Computed values

compound; symmetry; case; functional; remark; result
BaPd2S4; P21/m; (201) surface, ending in S (out of 3 S) over S, 2 S (out of 3 S) and BaPd, from the bulk band edges; r2SCAN; -; conduction band minimum below the vacuum level 4.1 eV
cubic AsB; F-43m, cubic; arsenic–boron divacancy (VAs–VB); HSE06; "v_As–v_B(-1) can rearrange into a lower defect; v_As–v_B(-2) can rearrange into a lower defect; v_As–v_B can rearrange into a lower defect"; "(−1/−2) charge transition level above the VBM 1.16 eV; (−1/−2) charge transition level below the CBM 0.66 eV"
BaCa2SrTe4; P2/m, monoclinic; (10-1) facet, outermost layer Te, subsurface SrCa, from the bulk band edges; r2SCAN+rVV10; -; ionization energy 4.8 eV
sulvanite-type Cu3S4Ta; -; -; r2SCAN with HSE06 band edges; -; "p-type limit of E_F − E_V -0.20 eV; n-type pinning energy below the conduction band minimum 0.96 eV"
BaNb2O6; Pmma, orthorhombic; (100) facet, outermost layer half a layer of BaO, subsurface O, from the bulk band edges; r2SCAN; -; conduction band minimum below the vacuum level 3.4 eV
AgCdCuGeSe4; I-4, tetragonal; (101) facet, outermost layer half a layer of Cd, subsurface Se, from the bulk band edges; HSE06; -; ionization energy 5.5 eV
BiI5Sr4; C2/m, monoclinic; I vacancy (VI), Wyckoff site 4i, x = 0.33, y = 0, z = 0.65; r2SCAN+rVV10 with HSE06 band edges; -; "zero-phonon line (ZPL) for hole capture at q = 0 1.08 eV; structural relaxation energy after a defect of charge 0 captures a hole 0.64 eV; mean energy of the phonons coupled to hole capture by a centre of charge 0 11 meV; lower-bound Huang-Rhys factor for capture of a hole by the defect with charge 0 56.1; classical barrier for nonradiative hole capture in charge state 0 0.07 eV; luminescence peak if a centre of charge 0 captures a hole radiatively 0.44 eV"
Al8Mn4Yb; I4/mmm, tetragonal; (110) facet, outermost layer 2 Mn, subsurface 2 Al; r2SCAN; -; work function Φ 4.2 eV